DFT results

PBEsol predicts that the band of the O-H stretch of weakly hydrogen-bonded OH bonded to Si (the lower in wavenumber of 2 such; one mode per cell) at the reacting site before the step O-H* + SiH3(NiPr2) → O-SiH3* + HNiPr2 on hydroxylated (101) face of α-cristobalite SiO$_2$ with 4.9 OH nm⁻² present as single silanols (A$_{cell}$ = 1.6 nm²) (remark: not checked against measurements) has an infrared intensity (per cell, field normal to the surface) of 15 km/mol.
r2SCAN+rVV10 gives the band of the bend of SnH bonded to three Si (2 modes per cell) at the reacting site before the step H* + H* → H2(g) (at the two atoms of one dimer (Si-H and Sn-H)) on otherwise clean Si(001)-2×1 (2.4 nm² cell) (remark: not checked against measurements) an infrared intensity (per cell, field normal to the surface) of 0.6 km/mol.
rev-vdW-DF2 predicts that the band of the Si-N stretch of NH2 bonded to Si (mixed with the motion of the slab's own bonds; 4 modes per cell) at the reacting site before the step N-H* + HfCl4 → N-HfCl3* + HCl on β-Si$_3$N$_4$(0001) surface terminated with 6.0 NH$_2$ and 6.0 NH per nm² (A$_{cell}$ = 1.5 nm²) (remark: not checked against measurements) has an infrared intensity (per cell, field normal to the surface) of 77 km/mol.
r2SCAN+rVV10 gives the band of the C-C stretch of CH3 bonded to C (mixed with the O-C stretch of CH bonded to two C and O; the lower in wavenumber of 2 such; one mode per cell) at the reacting site after the step O-AlMe(OiPr)* + H2O → O-Al(OH)(OiPr)* + CH4 (earlier: AlMe2(OiPr) monomer binds at O-H and loses Me as CH4) on OH-terminated amorphous InGaZnO$_4$ (6.9 OH nm⁻²) (A$_{cell}$ = 1.2 nm²) (remark: not checked against measurements; one small patch, and a learned potential made the glass; the product may have lower forms) an infrared intensity (per cell, field normal to the surface) of 9.5 km/mol.